Simulation summary

La₂AgSn₂ (001) (C2/m) (Sn termination above Ag) was studied in r²SCAN, where its specific surface energy equals 0.83 J/m2.

Within r2SCAN+rVV10, C₂H₄O₆P₂Sn₂ (111̄) (P2₁/c) (Sn (out of SnC) termination above O, O, half a plane of O, P, HO, Sn, H, H₂PO₂, C (out of SnC) and C) is found to have a specific surface energy of 0.62 J/m2.

The (100) surface of V4SiSe4S4 (F-43m) (ending in 2 Se over 2 S) was studied in r²SCAN, where its specific surface energy equals 0.33 J/m2.

Within r²SCAN, double perovskite Sr₂YOsO₆ (101̄) (O termination above O and O) is found to have a specific surface energy of 1.45 J/m2.

Within r²SCAN, the (100) surface of Cu2O (P21/m) (ending in half a plane of Cu over O) is found to have a specific surface energy of 0.49 J/m2.

Within r²SCAN, Y₄Ni₆Al₂₃ (001) (C2/m) (Al termination above Al and Al) is found to have a specific surface energy of 1.37 J/m2.

Within r²SCAN, K₃AuSn₄ (010) (Pmmn) (K termination above Sn) is found to have a specific surface energy of 0.30 J/m2.

Within r²SCAN, the (100) surface of CoGa3 (P42/mnm) (ending in half a plane of Ga over CoGa2) is found to have a specific surface energy of 1.29 J/m2.

LaMgRh (001) (Pnma) (La termination above Rh) was studied in r²SCAN, where its specific surface energy equals 1.02 J/m2.

Within r2SCAN+rVV10, TlLuSe₂ (011̄2) (R3̄m) (Se termination above TlLu) is found to have a specific surface energy of 0.71 J/m2.

Within r²SCAN, NaLaTiO₄ (100) (P4/nmm) (NaLaTiO₄ termination above NaLaTiO₄) is found to have a specific surface energy of 0.97 J/m2.

Within r²SCAN, BaSn₃ (0001) (P6₃/mmc) (BaSn₃ termination above BaSn₃) is found to have a specific surface energy of 0.35 J/m2.

The (10-1) surface of Ba4Pt (P2/m) (ending in Ba over Ba) was studied in r2SCAN+rVV10, where its specific surface energy equals 0.41 J/m2.

Within r2SCAN+rVV10, the (11-26) surface of BiSiTe3 (P-31m) (ending in Te (out of BiSiTe3) over Si0.5Te1.5 (out of BiSiTe3), BiSi0.5Te1.5 (out of BiSiTe3), BiSiTe2 (out of BiSiTe3) and BiSiTe3) is found to have a specific surface energy of 0.29 J/m2.

Zr₄Co₂In₅ (101̄) (P2/m) (In termination above In) was studied in r²SCAN, where its specific surface energy equals 1.16 J/m2.

The (110) surface of schiavinatoite (NbBO₄) (2 O termination above NbB) was studied in r²SCAN, where its specific surface energy equals 1.55 J/m2.

The (001) surface of LaPtGa (Pnma) (ending in Ga over Pt) was studied in r²SCAN, where its specific surface energy equals 1.27 J/m2.

RbCuO₂ (110) (Cmcm) (Rb termination above 2 O) was studied in r²SCAN, where its specific surface energy equals 0.21 J/m2.

Within r2SCAN+rVV10, HgCdTe₂ (100) (Pmn2₁) (HgCdTe₂ termination above HgCdTe₂) is found to have a specific surface energy of 0.28 J/m2.

The (11-3) surface of La2ZnIrO6 (P21/c) (ending in O over 3 O) was studied in r²SCAN, where its specific surface energy equals 1.27 J/m2.

La₂Ni₅B₄ (201̄) (C2/m) (B termination above La) was studied in r²SCAN, where its specific surface energy equals 1.79 J/m2.

Ca₂SeS (101̄7) (R3̄m) (half a plane of S termination above Ca) was studied in r²SCAN, where its specific surface energy equals 0.76 J/m2.

Pd₂Al (001) (Pnma) (Pd termination above Al) was studied in r²SCAN, where its specific surface energy equals 1.74 J/m2.

Within r²SCAN, the (100) surface of Sr2ZnSi2O7 (P-421m) (ending in O over Sr) is found to have a specific surface energy of 1.29 J/m2.

Within r²SCAN, the (011) surface of CaV3Sb4 (Fmmm) (ending in Sb over Sb and V) is found to have a specific surface energy of 0.91 J/m2.

The (10-11) surface of Ba2Zn2Bi2O (P63/mmc) (ending in half a plane of BaZn2 over O) was studied in r2SCAN+rVV10, where its specific surface energy equals 0.84 J/m2.

Within r²SCAN, BeSiP₂ (110) (I4̄2d) (BeSiP₂ termination above BeSiP₂) is found to have a specific surface energy of 1.21 J/m2.

Within r2SCAN+rVV10, AgC₂N₃ (010) (Pnma) (AgC₂N₃ termination above AgC₂N₃) is found to have a specific surface energy of 0.19 J/m2.

Within r²SCAN, the (10-10) surface of Y3CuGeS7 (P63) (ending in S over S and Y) is found to have a specific surface energy of 0.67 J/m2.

Within r²SCAN, Pd₅SnSi (101) (P4/mmm) (half a plane of Pd termination above Pd and Pd) is found to have a specific surface energy of 1.54 J/m2.

BiZr₂O₂ (101) (I4/mmm) (Zr termination above O) was studied in r²SCAN, where its specific surface energy equals 1.29 J/m2.

ZrFeSi (100) (Pnma) (Zr termination above Fe) was studied in r²SCAN, where its specific surface energy equals 2.94 J/m2.